Simulation summary

tetragonal AgHg2GaTe4 (space group I-4) / MACE-MPA-0 (machine-learned potential) (remark: without LO-TO splitting) / highest Γ-point phonon frequency 168 cm⁻¹
cubic Mn3Ge (space group Pm-3n) / r²SCAN (remark: doubtful) / mean atomic volume 15.0 Å3/atom
C5FeO5 (space group C2/c) / rVV10 / CBM effective mass 4.64 mₑ
orthorhombic ZrNiSi3 (space group Cmmm) / GGA-PBEsol / ΔH_f -0.71 eV per atom
tetragonal MnCu4Al5 (space group P4/mmm), -0.75% equibiaxial strain in (100) / GGA-PBEsol / DOS spin polarization near E_F -39.27 % / max. atomic spin moment m_s 1.074 μ_B / ⟨σ_∥⟩ (tension positive) -1.226 GPa
hexagonal Ni5Cu (space group P-6m2), +0.75% equibiaxial strain in (0001) / LDA / mean atomic volume 10.3 Å3/atom
HfTi2NiSi4 (space group Pm) / r²SCAN / lattice parameter a 5.061 Å / b-axis length 3.682 Å / unit-cell edge length c 6.307 Å / mass density 6.335 g/cm³ / mean distance to the closest neighbouring atom 2.443 Å / β (conventional cell) 96.78 degrees
tetragonal NaZn2AlSe4 (space group I-42m) / HSE / theoretical direct gap E_g,dir 2.713 eV